Calculated properties

B2H6 adsorbed on hydroxylated hexagonal La2O3(0001) with 10.0 OH per nm², coverage 0.83 per nm², intact; rev-vdW-DF2//r2SCAN+rVV10 (remark: not checked against measurements; one of several forms of this termination; the surface is metastable, as it has a lower form; at best metastable, as a reacted form is lower in r2SCAN+rVV10); adsorption energy (negative if bound) -0.33 eV
OH adsorbed on hydroxylated α-Al2O3(0001), with 15.3 bridging OH per nm², coverage 0.73 per nm², intact; HSE06-D3//r2SCAN+rVV10 (remark: not checked against measurements; at best metastable, as a reacted form is lower in r2SCAN+rVV10); adsorption energy (negative if bound) -0.53 eV
AlCl3 on amorphous SiO2 with 4.1 OH/nm², coverage 0.69 per nm², intact; RPBE-D3//r2SCAN+rVV10 (remark: the same calculation in r2SCAN+rVV10 missed its lab check; one small patch, and a learned potential made the glass; counts from the monomer, though the vapour can be largely dimers; the surface is metastable, as it has a lower form); adsorption energy (negative if bound) -1.52 eV
H2S adsorbed on fluorinated wurtzite ZnO(10-10), with 11.9 F per nm², coverage 0.75 per nm², intact; RPBE-D3//r2SCAN+rVV10 (remark: not checked against measurements; the surface is metastable, as it has a lower form; a bond of the surface opens); adsorption energy (negative if bound) -0.80 eV
acetylacetone (enol) adsorbed on amorphous HfO2 with 6.7 F per nm², coverage 0.84 per nm², intact; RPBE-D3//r2SCAN+rVV10 (remark: not checked against measurements; one small patch, and a learned potential made the glass; the surface is metastable, as it has a lower form); adsorption energy (negative if bound) -1.34 eV
GeCl4 on Si(100)-(2×1) where every dimer carries one OH on one atom and one H on the other, the OH always on the same side of the row, coverage 0.85 per nm², intact; r2SCAN+rVV10 (remark: not checked against measurements; the clean slab may have lower forms; at best metastable, as a reacted form is lower in r2SCAN+rVV10); adsorption energy (negative if bound) -0.39 eV
GaEt3 adsorbed on a free monolayer of WSe2, coverage 0.66 per nm², intact; HSE06-D3//r2SCAN+rVV10 (remark: not checked against measurements); adsorption energy (negative if bound) -1.10 eV
AlHMe2 adsorbed on bare CoSi2(111), ending in a Si-Co-Si trilayer, coverage 0.91 per nm², intact; vdW-DF2 (remark: not checked against measurements; counts from the monomer, though the vapour can be largely dimers; at best metastable, as a reacted form is lower in r2SCAN+rVV10); adsorption energy (negative if bound) -0.44 eV
SiH4 adsorbed on the hydroxylated monoclinic ZrO2 (-111) surface (4.5 bridging OH/nm²), coverage 0.75 per nm², intact; RPA@PBEsol//r2SCAN+rVV10 (remark: not checked against measurements; a bond of the surface opens); adsorption energy (negative if bound) -0.53 eV
NH3 adsorbed on amorphous Si3N4 with 4.3 F and 4.3 NH per nm², coverage 0.86 per nm², intact; HSE06-D3//r2SCAN+rVV10 (remark: not checked against measurements; one small patch, and a learned potential made the glass; the surface is metastable, as it has a lower form); adsorption energy (negative if bound) -0.79 eV
Si-terminated hexagonal MoSi2(10-11) with adsorbed SiF3I; optB88-vdW//rev-vdW-DF2 (remark: the same calculation in rev-vdW-DF2 missed its lab check); adsorption energy (negative if bound) -0.44 eV; formation energy (against HF(g), SiH4(g), HI(g) and H2(g)) -5.04 eV
CH3OH adsorbed on Ir(211); RPBE//rev-vdW-DF2 (remark: the same calculation in rev-vdW-DF2 missed its lab check); adsorption energy (negative if bound) -0.27 eV; formation energy (against CH4(g), H2O(g) and H2(g)) 1.02 eV
SiCl3OCH(CH2N(CH3)2)(CH3) adsorbate on Ni–Si-terminated NiSi(111); r2SCAN+rVV10//rev-vdW-DF2 (remark: the same calculation in rev-vdW-DF2 missed its lab check); adsorption energy (negative if bound) -1.71 eV; formation energy (against CH4(g), NH3(g), H2O(g), SiH4(g), HCl(g) and H2(g)) -0.17 eV
AlCl3 on the bare palladium (111) surface, coverage 0.95 per nm², intact; r2SCAN+rVV10 (remark: this method missed its lab check; counts from the monomer, though the vapour can be largely dimers); adsorption energy (negative if bound) -2.35 eV
Sn(NMe2)4 adsorbed on bare Cu(111), coverage 0.67 per nm², intact; rev-vdW-DF2 (remark: the same calculation in r2SCAN+rVV10 missed its lab check; partly dissociated, with a bond stretched by over 18%; at best metastable, as a reacted form is lower in r2SCAN+rVV10); adsorption energy (negative if bound) -1.99 eV
HCOOH* on O-precovered Ru(0001), 11.8 O nm⁻², 1.02 nm² cell; r2SCAN+rVV10//rev-vdW-DF2 (remark: the same calculation in rev-vdW-DF2 missed its lab check on clean surfaces); adsorption energy (negative if bound) -0.87 eV; change in adsorption energy from the clean surface (positive if weaker) 0.15 eV
HBr adsorbed on a bare GaN(10-10) slab, coverage 1.01 per nm², intact; ωB97M-V//r2SCAN+rVV10 (remark: not checked against measurements; at best metastable, as a reacted form is lower in r2SCAN+rVV10); adsorption energy (negative if bound) -0.62 eV
ZrCp(NMe2)3 adsorbed on bare amorphous InGaZnO4, coverage 0.86 per nm², intact; rev-vdW-DF2//r2SCAN+rVV10 (remark: not checked against measurements; one small patch, and a learned potential made the glass; at best metastable, as a reacted form is lower in r2SCAN+rVV10); adsorption energy (negative if bound) -3.05 eV
Hf(OMe)4 adsorbed on bare α-MoO3(010), coverage 0.77 per nm², intact; r2SCAN+rVV10 (remark: not checked against measurements; counts from the monomer, though the vapour can be largely dimers); adsorption energy (negative if bound) -0.58 eV
SiCl2 adsorbed on the clean, buckled-dimer Ge(100)-p(2×2) surface, coverage 0.78 per nm², intact; HSE06-D3//r2SCAN+rVV10 (remark: the same calculation in r2SCAN+rVV10 missed its lab check); adsorption energy (negative if bound) -2.30 eV
HCl on Al-terminated Al3Ti(110); RPBE//rev-vdW-DF2 (remark: the same calculation in rev-vdW-DF2 missed its lab check); adsorption energy (negative if bound) -0.03 eV
Cu(hfac)2 adsorbed on Al-terminated θ-CuAl2(001) precovered with 3.8 C2H5 per nm², 1.83 nm² cell, hfac: hexafluoroacetylacetonate; optB88-vdW//rev-vdW-DF2 (remark: the same calculation in rev-vdW-DF2 missed its lab check on clean surfaces; the surface itself rearranges); adsorption energy (negative if bound) -4.95 eV
Al(C2H5)2(EtCp) adsorbed on Al/Ir-terminated IrAl(110); optB88-vdW//rev-vdW-DF2 (remark: the same calculation in rev-vdW-DF2 missed its lab check); adsorption energy (negative if bound) -3.07 eV; formation energy (against Al(s), CH4(g) and H2(g)) 6.43 eV
CH3C(CH2)CH3 adsorbate on Rh(111); rev-vdW-DF2 (remark: this method missed its lab check); adsorption energy (negative if bound) -1.29 eV; formation energy (against CH4(g) and H2(g)) 2.00 eV